Simulation summary

At the LDA level, KRbS (space group P63/mmc, hexagonal) shows a hole mass (harmonic mean over directions) of 0.613 m_e.